Calculated properties

According to HSE, Yb2Si (space group Fm-3m, no. 225) has a computed energy gap of 0.33 eV.
According to r2SCAN+rVV10, CaBiO(PO4) (space group P-1, no. 2) has a computed energy gap of 4.09 eV.